Crystal; Space group; Functional; Result
NpTe; Pm-3m; r2SCAN+rVV10; "6d orbital population per Np atom (occupied states) 2.3; 5f orbital population per Np atom (occupied states) 4.2; Np 5f-band center vs. E_F (occupied states) -1.28 eV; 5s orbital population per Te atom (occupied states) 1.6; Te 5s-band center vs. E_F (occupied states) -12.06 eV; 5p orbital population per Te atom (occupied states) 4.2"
monoclinic Sc6SnSb2Se3; C2/m, No. 12; DFT (r2SCAN); "5s orbital population per Sb atom (occupied states) 1.6; Sb 5s-band center vs. E_F (occupied states) -10.01 eV; 5p orbital population per Sb atom (occupied states) 4.0; Sb 5p-band center vs. E_F (occupied states) -3.03 eV; 4p orbital population per Se atom (occupied states) 4.8; Se 4p-band center vs. E_F (occupied states) -4.95 eV"
monoclinic C9H4I2OS2; P21/c, No. 14; r2SCAN+rVV10; "3p orbital population per S atom (occupied states) 3.7; DOS-weighted average of E − E_VBM over occupied S 3p states -3.60 eV; 5p orbital population per I atom (occupied states) 4.8; DOS-weighted average of E − E_VBM over occupied I 5p states -1.83 eV"
CsK2; P63/mmc; DFT (r2SCAN); "5p orbital population per Cs atom (occupied states) 6.0; Cs 5p-band center vs. E_F (occupied states) -11.10 eV; 3p orbital population per K atom (occupied states) 6.0; K 3p-band center vs. E_F (occupied states) -16.36 eV"
cubic MgIrPtZn; F-43m, No. 216; DFT (r2SCAN); "5d orbital population per Ir atom (occupied states) 8.6; Ir 5d-band center vs. E_F (occupied states) -2.13 eV; 5d orbital population per Pt atom (occupied states) 9.3; Pt 5d-band center vs. E_F (occupied states) -3.31 eV; 3d orbital population per Zn atom (occupied states) 10; Zn 3d-band center vs. E_F (occupied states) -6.89 eV"
tetragonal Zr4Cu3As8; P-4m2, No. 115; DFT (r2SCAN); "4d orbital population per Zr atom (occupied states) 3.1; Zr 4d-band center vs. E_F (occupied states) -3.40 eV; 3d orbital population per Cu atom (occupied states) 9.7; Cu 3d-band center vs. E_F (occupied states) -3.75 eV; 4s orbital population per As atom (occupied states) 1.6; As 4s-band center vs. E_F (occupied states) -11.82 eV"
rhombohedral Sc4RhCu2In; R-3m, No. 166; DFT (r2SCAN); "5s orbital population per In atom (occupied states) 1.3; In 5s-band center vs. E_F (occupied states) -6.13 eV; 5p orbital population per In atom (occupied states) 2.9; In 5p-band center vs. E_F (occupied states) -2.37 eV"
Ti4Mo2C3S3; C2/c; DFT (r2SCAN); "3d orbital population per Ti atom (occupied states) 2.8; Ti 3d-band center vs. E_F (occupied states) -3.45 eV; 4d orbital population per Mo atom (occupied states) 5.1; Mo 4d-band center vs. E_F (occupied states) -3.96 eV; 2p orbital population per C atom (occupied states) 3.3; C 2p-band center vs. E_F (occupied states) -4.43 eV"
C4H8O2S2; P21/c; r2SCAN+rVV10; "2p orbital population per C atom (occupied states) 3.2; DOS-weighted average of E − E_VBM over occupied C 2p states -5.22 eV; 1s orbital population per H atom (occupied states) 0.7; DOS-weighted average of E − E_VBM over occupied H 1s states -5.66 eV; 2p orbital population per O atom (occupied states) 4.9; DOS-weighted average of E − E_VBM over occupied O 2p states -2.66 eV"
cubic YPdAgAu; F-43m, No. 216; DFT (r2SCAN); "4d orbital population per Y atom (occupied states) 2.1; Y 4d-band center vs. E_F (occupied states) -2.95 eV; 4d orbital population per Pd atom (occupied states) 9.4; Pd 4d-band center vs. E_F (occupied states) -2.69 eV; 4d orbital population per Ag atom (occupied states) 9.8; Ag 4d-band center vs. E_F (occupied states) -4.69 eV"
C5H8N2O5; P-1; r2SCAN+rVV10; "2p orbital population per C atom (occupied states) 2.1; DOS-weighted average of E − E_VBM over occupied C 2p states -5.42 eV; 1s orbital population per H atom (occupied states) 0.5; DOS-weighted average of E − E_VBM over occupied H 1s states -6.38 eV; 2p orbital population per O atom (occupied states) 4.7; DOS-weighted average of E − E_VBM over occupied O 2p states -3.63 eV"
tetragonal BaSr2LaPt; P4/mmm, No. 123; DFT (r2SCAN); "5d orbital population per Pt atom (occupied states) 9.2; Pt 5d-band center vs. E_F (occupied states) -3.38 eV"
triclinic RuMo2Se4; P-1, No. 2; DFT (r2SCAN); "4d orbital population per Ru atom (occupied states) 7.0; DOS-weighted average of E − E_VBM over occupied Ru 4d states -2.93 eV; 4d orbital population per Mo atom (occupied states) 5.1; DOS-weighted average of E − E_VBM over occupied Mo 4d states -2.80 eV; 4p orbital population per Se atom (occupied states) 4.3; DOS-weighted average of E − E_VBM over occupied Se 4p states -3.24 eV"
C2H4CuN8O2; P-1; r2SCAN+rVV10; "3d orbital population per Cu atom (occupied states) 9.2; DOS-weighted average of E − E_VBM over occupied Cu 3d states -2.10 eV; 2p orbital population per C atom (occupied states) 2.3; DOS-weighted average of E − E_VBM over occupied C 2p states -6.05 eV; 2p orbital population per O atom (occupied states) 5.1; DOS-weighted average of E − E_VBM over occupied O 2p states -4.75 eV"
orthorhombic CoNiRh; Imm2, No. 44; DFT (r2SCAN); "3d orbital population per Co atom (occupied states) 7.6; Co 3d-band center vs. E_F (occupied states) -2.93 eV; 3d orbital population per Ni atom (occupied states) 8.8; Ni 3d-band center vs. E_F (occupied states) -2.20 eV; 4d orbital population per Rh atom (occupied states) 8.4; Rh 4d-band center vs. E_F (occupied states) -3.10 eV"
Ag3FeCl2F6; C2/m; r2SCAN+U; "4d orbital population per Ag atom (occupied states) 9.6; Ag 4d-band center vs. E_F (occupied states) -2.61 eV; 3d orbital population per Fe atom (occupied states) 5.5; Fe 3d-band center vs. E_F (occupied states) -6.29 eV; 3p orbital population per Cl atom (occupied states) 5.4; Cl 3p-band center vs. E_F (occupied states) -3.10 eV"
CsK(NO3)2; C2/c; DFT (r2SCAN); "2p orbital population per O atom (occupied states) 4.5; DOS-weighted average of E − E_VBM over occupied O 2p states -2.99 eV"
tetragonal Sr2Ni4Ga3Ge; P-4m2, No. 115; DFT (r2SCAN); "4s orbital population per Ge atom (occupied states) 1.5; Ge 4s-band center vs. E_F (occupied states) -8.61 eV; 4p orbital population per Ge atom (occupied states) 3.1; Ge 4p-band center vs. E_F (occupied states) -3.03 eV"
EuPdGe3; I4mm; DFT (r2SCAN); "4s orbital population per Ge atom (occupied states) 1.4; Ge 4s-band center vs. E_F (occupied states) -8.53 eV; 4p orbital population per Ge atom (occupied states) 2.6; Ge 4p-band center vs. E_F (occupied states) -3.51 eV"
hexagonal Mg2RhIn; P63/mmc, No. 194; DFT (r2SCAN); "4d orbital population per Rh atom (occupied states) 8.8; Rh 4d-band center vs. E_F (occupied states) -2.20 eV; 5s orbital population per In atom (occupied states) 1.4; In 5s-band center vs. E_F (occupied states) -5.89 eV; 5p orbital population per In atom (occupied states) 2.7; In 5p-band center vs. E_F (occupied states) -2.80 eV"
trigonal HfTi3C2S2; P3m1, No. 156; DFT (r2SCAN); "5d orbital population per Hf atom (occupied states) 3.0; 3d orbital population per Ti atom (occupied states) 2.8; Ti 3d-band center vs. E_F (occupied states) -3.15 eV; 2p orbital population per C atom (occupied states) 3.4; C 2p-band center vs. E_F (occupied states) -3.72 eV; 3p orbital population per S atom (occupied states) 4.6"
CaCu2SiSe4; I-42m; DFT (r2SCAN); "3d orbital population per Cu atom (occupied states) 9.8; DOS-weighted average of E − E_VBM over occupied Cu 3d states -1.74 eV; 3p orbital population per Si atom (occupied states) 2.3; 4p orbital population per Se atom (occupied states) 4.8; DOS-weighted average of E − E_VBM over occupied Se 4p states -3.56 eV"
BaPbF6; R-3; DFT (r2SCAN); "5p orbital population per Ba atom (occupied states) 6.0; DOS-weighted average of E − E_VBM over occupied Ba 5p states -8.13 eV; 6s orbital population per Pb atom (occupied states) 0.8; DOS-weighted average of E − E_VBM over occupied Pb 6s states -5.60 eV; 6p orbital population per Pb atom (occupied states) 0.7; DOS-weighted average of E − E_VBM over occupied Pb 6p states -2.48 eV"
tetragonal CaMg4Si2; P42/mnm, No. 136; DFT (r2SCAN); "3p orbital population per Si atom (occupied states) 4.4; Si 3p-band center vs. E_F (occupied states) -2.47 eV"